First-principles data

rev-vdW-DF2 predicts that the hafnium iodide HfI [No. 129] has a density of 8.42 g/cc, a formation energy with respect to competing phases of 400 meV atom⁻¹ and a DOS at the Fermi level of 0.37 per eV per atom.

GGA-PBEsol predicts that the Sc-Ti-Ir-Pt compound Sc₂TiIrPt₂ [No. 99] has a density of 12.20 g/cc and a DOS at the Fermi level of 0.67 per eV per atom.

r2SCAN+rVV10 gives the lithium titanium selenide Li₂TiSe₃ [No. 12] a density of 4.39 g/cc, a formation energy with respect to competing phases of -5 meV atom⁻¹ and a cohesive energy per atom of 4.08 eV per atom.

r²SCAN predicts that the lutetium nickel iridium boride Lu₃Ni₄Ir₂B₃ [No. 21] has a density of 12.01 g/cc, a formation energy with respect to competing phases of 38 meV atom⁻¹, a cohesive energy per atom of 6.02 eV per atom and a DOS at the Fermi level of 0.31 per eV per atom.

r2SCAN+U predicts that Li3CoMnO5 [C2/m] has a density of 4.39 g/cc and a formation energy with respect to competing phases of 18 meV atom⁻¹.

r2SCAN+rVV10 predicts that the magnesium chloride MgCl₂ [No. 62] has a density of 2.43 g/cc, a formation energy with respect to competing phases of 8 meV atom⁻¹ and a cohesive energy per atom of 3.70 eV per atom. Measurements on MgCl2 (R-3m) find a density of 2.3 g/cm³ (298 K) and a cohesive energy of 256.9 kcal/mol, or 3.713 eV per atom.

r2SCAN+rVV10 predicts that AlS4 [I41/amd] has a density of 2.14 g/cc, a formation energy with respect to competing phases of 273 meV atom⁻¹, a cohesive energy per atom of 3.57 eV per atom and a DOS at the Fermi level of 0.36 per eV per atom.

r2SCAN+rVV10 predicts that the barium tin sulfide BaSn₃S₄ [No. 160] has a density of 4.71 g/cc, a formation energy with respect to competing phases of 18 meV atom⁻¹ and a cohesive energy per atom of 4.13 eV per atom.